Calculated properties

compound, symmetry, method, formation energy [eV/atom]
Mg6N12ScZr5, "P2/c, no. 13", r2SCAN, -1.5